Calculated properties

Calculations on an H atom (neighbours Zn at 1.68 Å (which has 4 O), Zn at 2.00 Å (5 O), Zn at 2.24 Å (4 O); nearest O at 2.14 and 2.21 Å) with the most spin in its sphere at interstitial H (charge 0; as H on metal; nearest metals Zn at 1.7 Å, Zn at 2.0 Å, Zn at 2.2 Å, Zn at 2.7 Å and Zn at 2.8 Å) in amorphous indium zinc oxide with an atomic In:Zn ratio of 1:3 with HSE06 on r2SCAN geometries (remark: a learned potential made the glass; the structure isn't a minimum in HSE06; this form is never the stable one in HSE06) yield a s-channel spin population in the atom's projector augmented-wave sphere of 0.236 electrons.

With LAK on r2SCAN geometries, we obtain for an In atom (neighbours O at 2.00, 2.09, 2.10 and 2.11 Å; nearest metal Zn at 3.15 Å; 2.5 Å from the defect) at an O vacancy (charge +1; the missing O was bonded to 1 In, 1 Ga and 2 Zn; nearest metals Ga at 1.8 Å, Zn at 2.2 Å, In at 2.5 Å, Zn at 2.6 Å and Zn at 3.2 Å) in amorphous indium gallium zinc oxide with an atomic ratio of In:Ga:Zn = 1:1:4 (remark: a learned potential made the glass; this form is never the stable one in HSE06) a s-channel spin population in the atom's projector augmented-wave sphere of 0.000 electrons, a p spin population ρ$_p$ inside the atom's PAW sphere of -0.001 electrons and a d contribution to the atomic spin moment inside the PAW sphere of 0.002 electrons.

Calculations on an In atom (neighbours O at 2.05, 2.15, 2.16, 2.21 and 2.39 Å; nearest metal Zn at 2.93 Å; 2.14 Å from the defect) at an O vacancy (charge +1; the missing O was bonded to 3 In and 1 Ga; nearest metals In at 2.0 Å, In at 2.1 Å, In at 2.4 Å, Ga at 2.4 Å and Ga at 2.9 Å) in amorphous InGaZnO$_4$ with r2SCAN (remark: a learned potential made the glass; this form is never the stable one in HSE06) yield a s-channel spin population in the atom's projector augmented-wave sphere of 0.012 electrons, a p spin population ρ$_p$ inside the atom's PAW sphere of 0.014 electrons and a d contribution to the atomic spin moment inside the PAW sphere of 0.009 electrons.

Calculations on a Ga atom (neighbours O at 1.81, 1.86 and 1.87 Å; H at 1.65 Å; nearest metal Ga at 2.72 Å; 1.65 Å from the defect) at an O vacancy holding one H (charge 0; as H on metal; the missing O was bonded to 2 Ga and 1 Zn; nearest metals Ga at 1.8 Å, Zn at 2.0 Å, Ga at 2.2 Å, Ga at 2.6 Å and Ga at 2.8 Å) in amorphous gallium zinc oxide with an atomic Ga:Zn ratio of 5:1 with r2SCAN (remark: a learned potential made the glass; this form is never the stable one in HSE06) yield a s-channel spin population in the atom's projector augmented-wave sphere of 0.003 electrons, a p spin population ρ$_p$ inside the atom's PAW sphere of 0.017 electrons and a d contribution to the atomic spin moment inside the PAW sphere of 0.004 electrons.

With HSE06 on r2SCAN geometries, we obtain for a Ga atom (neighbours O at 1.90, 1.93, 1.94, 1.94, 2.05 and 2.16 Å; nearest metal Ga at 2.99 Å; 4.32 Å from the defect) at an O vacancy (charge +1; the missing O was bonded to 3 Ga; nearest metals Ga at 1.9 Å, Ga at 2.3 Å, Ga at 2.9 Å, Ga at 3.2 Å and Ga at 3.5 Å) in amorphous Ga$_2$O$_3$ (remark: a learned potential made the glass; this form is never the stable one in HSE06) a s-channel spin population in the atom's projector augmented-wave sphere of 0.001 electrons, a p spin population ρ$_p$ inside the atom's PAW sphere of 0.000 electrons and a d contribution to the atomic spin moment inside the PAW sphere of 0.001 electrons.

Calculations on an In atom (neighbours O at 2.10, 2.16, 2.17, 2.20, 2.25 and 2.39 Å; nearest metal In at 3.01 Å; 2.65 Å from the defect) at interstitial H (charge 0; as H on metal; nearest metals Zn at 1.7 Å, In at 2.2 Å, Zn at 2.3 Å, In at 2.6 Å and Zn at 2.9 Å) in amorphous indium zinc oxide with an atomic In:Zn ratio of 1:1 with r2SCAN (remark: a learned potential made the glass; the structure isn't a minimum in HSE06; this form is never the stable one in HSE06) yield a s-channel spin population in the atom's projector augmented-wave sphere of -0.003 electrons, a p spin population ρ$_p$ inside the atom's PAW sphere of -0.003 electrons and a d contribution to the atomic spin moment inside the PAW sphere of 0.000 electrons.

Calculations on an In atom (neighbours O at 2.05, 2.09, 2.13, 2.19, 2.23 and 2.59 Å; nearest metal Ga at 2.79 Å; 4.06 Å from the defect) at interstitial H (charge 0; as H on metal; nearest metals Zn at 1.7 Å, Ga at 2.3 Å, Ga at 2.6 Å, Ga at 2.9 Å and Ga at 3.0 Å) in amorphous indium gallium zinc oxide with an atomic ratio of In:Ga:Zn = 1:2:1 with r2SCAN (remark: a learned potential made the glass; this form is never the stable one in HSE06) yield a s-channel spin population in the atom's projector augmented-wave sphere of -0.001 electrons, a p spin population ρ$_p$ inside the atom's PAW sphere of 0.001 electrons and a d contribution to the atomic spin moment inside the PAW sphere of 0.001 electrons.

Calculations on a Zn atom (neighbours O at 1.90, 1.94, 2.02 and 2.15 Å; nearest metal Ga at 3.05 Å; 6.2 Å from the defect) at an O vacancy holding one H (charge 0; as H on metal; the missing O was bonded to 1 Ga and 3 Zn; nearest metals Zn at 1.7 Å, Zn at 2.0 Å, Ga at 2.2 Å, Zn at 2.3 Å and Ga at 3.3 Å) in amorphous Ga-Zn oxide (Ga:Zn = 1:1) with r2SCAN (remark: a learned potential made the glass; this form is never the stable one in HSE06) yield a s-channel spin population in the atom's projector augmented-wave sphere of 0.005 electrons, a p spin population ρ$_p$ inside the atom's PAW sphere of 0.003 electrons and a d contribution to the atomic spin moment inside the PAW sphere of 0.002 electrons.

Calculations on a Ga atom (neighbours O at 1.80, 1.87 and 2.09 Å; nearest metal Zn at 3.10 Å; 1.73 Å from the defect) with the most spin in its sphere at an O vacancy (charge +1; the missing O was bonded to 1 In and 2 Ga; nearest metals Ga at 1.7 Å, In at 2.1 Å, Ga at 2.3 Å, Ga at 3.2 Å and Ga at 3.7 Å) in amorphous indium gallium zinc oxide with an atomic ratio of In:Ga:Zn = 2:3:1 with HSE06 on r2SCAN geometries (remark: a learned potential made the glass; this form is never the stable one in HSE06) yield a s-channel spin population in the atom's projector augmented-wave sphere of 0.136 electrons, a p spin population ρ$_p$ inside the atom's PAW sphere of 0.112 electrons and a d contribution to the atomic spin moment inside the PAW sphere of 0.004 electrons.

Calculations on an O atom (neighbours Ga at 1.83 Å (which has 4 O), Ga at 1.86 Å (3 O), Zn at 2.07 Å (4 O); 2.73 Å from the defect) at an O vacancy (charge +1; the missing O was bonded to 3 Ga; nearest metals Ga at 1.6 Å, Ga at 1.9 Å, Ga at 2.2 Å, Zn at 3.4 Å and Ga at 3.5 Å) in amorphous gallium zinc oxide with an atomic Ga:Zn ratio of 2:1 with LAK on r2SCAN geometries (remark: a learned potential made the glass; this form is never the stable one in HSE06) yield a s-channel spin population in the atom's projector augmented-wave sphere of 0.004 electrons and a p spin population ρ$_p$ inside the atom's PAW sphere of 0.057 electrons.

With HSE06 on r2SCAN geometries, we obtain for a Zn atom (neighbours O at 1.98, 1.98 and 2.00 Å; H at 1.82 Å; nearest metal In at 3.11 Å; 1.82 Å from the defect) at an O vacancy holding two H (charge +1; as two H on metals; the missing O was bonded to 1 In and 3 Zn; nearest metals Zn at 2.0 Å, Zn at 2.1 Å, In at 2.2 Å, Zn at 2.8 Å and Zn at 3.3 Å) in amorphous In-Ga-Zn oxide (In:Ga:Zn = 3:1:1) (remark: a learned potential made the glass; the structure isn't a minimum in HSE06; this form is never the stable one in HSE06) a s-channel spin population in the atom's projector augmented-wave sphere of -0.003 electrons, a p spin population ρ$_p$ inside the atom's PAW sphere of 0.020 electrons and a d contribution to the atomic spin moment inside the PAW sphere of 0.030 electrons.

Calculations on a Zn atom (neighbours O at 1.99, 2.02, 2.03 and 2.07 Å; H at 2.06 Å; nearest metal Zn at 2.92 Å; 2.06 Å from the defect) at interstitial H (charge 0; as H on metal; nearest metals Zn at 2.0 Å, Zn at 2.1 Å, Ga at 2.8 Å, Zn at 2.9 Å and Ga at 3.0 Å) in amorphous In-Ga-Zn oxide (In:Ga:Zn = 2:2:1) with r2SCAN (remark: a learned potential made the glass; this form is never the stable one in HSE06) yield a s-channel spin population in the atom's projector augmented-wave sphere of -0.004 electrons, a p spin population ρ$_p$ inside the atom's PAW sphere of 0.004 electrons and a d contribution to the atomic spin moment inside the PAW sphere of 0.024 electrons.

Calculations on an In atom (neighbours O at 2.13, 2.19, 2.20 and 2.37 Å; nearest metal Ga at 3.13 Å; 2.01 Å from the defect) with the most spin in its sphere at an O vacancy (charge +1; the missing O was bonded to 2 In and 1 Ga; nearest metals In at 2.0 Å, Ga at 3.1 Å, In at 3.1 Å, Ga at 3.2 Å and Ga at 3.2 Å) in amorphous indium gallium oxide with an atomic In:Ga ratio of 1:1 with r2SCAN (remark: a learned potential made the glass; this form is never the stable one in HSE06) yield a s-channel spin population in the atom's projector augmented-wave sphere of 0.241 electrons, a p spin population ρ$_p$ inside the atom's PAW sphere of 0.099 electrons and a d contribution to the atomic spin moment inside the PAW sphere of -0.004 electrons.

With r2SCAN, we obtain for an O atom (neighbours Zn at 2.02 Å (which has 4 O), Zn at 2.11 Å (3 O), In at 2.21 Å (5 O), In at 2.29 Å (5 O); 2.33 Å from the defect) at an O vacancy (charge +1; the missing O was bonded to 1 In and 3 Zn; nearest metals Zn at 1.7 Å, Zn at 2.3 Å, Zn at 2.4 Å, In at 2.6 Å and Zn at 3.3 Å) in amorphous indium zinc oxide with an atomic In:Zn ratio of 1:5 (remark: a learned potential made the glass; this form is never the stable one in HSE06) a s-channel spin population in the atom's projector augmented-wave sphere of 0.009 electrons and a p spin population ρ$_p$ inside the atom's PAW sphere of 0.086 electrons.

With HSE06 on r2SCAN geometries, we obtain for a Zn atom (neighbours O at 1.97, 1.98, 1.98 and 2.01 Å; H at 1.72 Å; nearest metal Zn at 2.80 Å; 1.72 Å from the defect) at interstitial H (charge 0; as H on metal; nearest metals Zn at 1.7 Å, In at 2.3 Å, Zn at 2.4 Å, Zn at 2.6 Å and In at 3.2 Å) in amorphous indium zinc oxide with an atomic In:Zn ratio of 2:1 (remark: a learned potential made the glass; the structure isn't a minimum in HSE06; this form is never the stable one in HSE06) a s-channel spin population in the atom's projector augmented-wave sphere of -0.014 electrons, a p spin population ρ$_p$ inside the atom's PAW sphere of -0.007 electrons and a d contribution to the atomic spin moment inside the PAW sphere of 0.090 electrons.

With HSE06 on r2SCAN geometries, we obtain for an O atom (neighbours Ga at 1.82 Å (which has 4 O), Ga at 1.89 Å (3 O), Zn at 2.22 Å (4 O), Zn at 2.35 Å (4 O); 3.77 Å from the defect) at an O vacancy holding one H (charge 0; as H on metal; the missing O was bonded to 2 Ga and 1 Zn; nearest metals Ga at 1.9 Å, Ga at 2.0 Å, Ga at 2.5 Å, Zn at 2.5 Å and Zn at 3.1 Å) in amorphous gallium zinc oxide with an atomic Ga:Zn ratio of 1:5 (remark: a learned potential made the glass; this form is never the stable one in HSE06) a s-channel spin population in the atom's projector augmented-wave sphere of 0.003 electrons and a p spin population ρ$_p$ inside the atom's PAW sphere of 0.061 electrons.